DFT results

DFT-PBEsol run on α-cristobalite SiO2(101) with 4.9 single silanols per nm², band of the rock of CH3 bonded to O (2 modes per cell) at the reacting site after the step O-H* + Hf(MeCp)2Me(OMe) → O-Hf(MeCp)2(OMe)* + CH4, 1.6 nm² cell (remark: not checked against measurements; the product may have lower forms) finished: IR intensity per cell from the dynamic dipole normal to the surface = 0.5 km/mol
DFT-PBEsol run on otherwise H-passivated (110) surface of Ge, band of the Ge-H stretch of GeH bonded to three Ge (2 modes per cell) at the reacting site after the step SiH2Cl2(g) → SiHCl2* + H* (at two bonded surface atoms (bare Ge and bare Ge)), in-plane cell area of 1.4 nm² (remark: not checked against measurements; the product may have lower forms) finished: IR intensity per cell from the dynamic dipole normal to the surface = 16 km/mol
rev-vdW-DF2 run on hydroxylated α-Al2O3(0001), with 15.3 bridging OH per nm², band of the bend of OH bonded to two Al (the 3rd highest in wavenumber of 3 such; one mode per cell) at the reacting site before the step O-H* + MoOCl4 → O-MoOCl3* + HCl, 1.4 nm² cell (remark: not checked against measurements; less sure, as it couples to atoms that were held) finished: IR intensity per cell from the dynamic dipole normal to the surface = 1.7 km/mol
rev-vdW-DF2 run on Si(001)-2×1 with adsorbed H on all spectator sites, band of the wag of SiH2 bonded to Ge and Si (one mode per cell) at the reacting site after the step Si2H6(g) → Si2H5* + H* (at the two atoms of one dimer (bare Si and bare Ge)), in-plane cell area of 2.4 nm² (remark: not checked against measurements; the product may have lower forms) finished: IR intensity per cell from the dynamic dipole normal to the surface = 45 km/mol
DFT-PBEsol run on β-Si₃N₄(0001) surface terminated with 6.0 NH₂ and 6.0 NH per nm², band of the N-H stretch of hydrogen-bonded NH bonded to two Si (one mode per cell) at the reacting site after the step N-H* + SiMe3Cl → N-SiMe3* + HCl, in-plane cell area of 1.5 nm² (remark: not checked against measurements; the product may have lower forms) finished: IR intensity per cell from the dynamic dipole normal to the surface = 78 km/mol
DFT-PBEsol run on clean Si0.75Ge0.25(001)-2×1, band of the antisymmetric Si-Cl stretch of Cl bonded to Si (one mode per cell) at the reacting site after the step SiH2Cl2(g) → SiHCl2* + H* (at the two atoms of one dimer (bare Si and bare Si)), in-plane cell area of 2.4 nm² (remark: not checked against measurements; the product may have lower forms; rough, from few k-points) finished: IIR per cell (in-plane, x + y) = 110 km/mol
rev-vdW-DF2 run on clean monoclinic HfO₂(-111) surface, band of the antisymmetric C-H stretch of CH3 bonded to N (the higher in wavenumber of 2 such; one mode per cell) at the reacting site after the step SiMe3(NMe2) → SiMe3* + NMe2*, in-plane cell area of 1.3 nm² (remark: not checked against measurements; the product may have lower forms) finished: IR intensity per cell from the dynamic dipole normal to the surface = 3.6 km/mol
DFT-PBEsol run on hydroxylated MgO(111), with 13.1 bridging OH per nm², band of the rock of CH3 bonded to Si (the highest in wavenumber of 3 such; 3 modes per cell) at the reacting site after the step O-H* + SiMe3(NMe2) → O-SiMe3* + HNMe2, 0.9 nm² cell (remark: not checked against measurements; the product may have lower forms) finished: IR intensity per cell from the dynamic dipole normal to the surface = 0.2 km/mol
DFT-PBEsol run on otherwise H-covered 3C-SiC(001)-2×1, band of the Si-C stretch of CH bonded to C and Si (mixed with the motion of the slab's own bonds; 2 modes per cell) at the reacting site after the step C2H2(g) → C2H2* (at the two atoms of one dimer (bare Si and bare Si)), in-plane cell area of 1.5 nm² (remark: not checked against measurements; the product may have lower forms; less sure, as it couples to atoms that were held; rough, from few k-points) finished: IIR per cell (in-plane, x + y) = 2.1 km/mol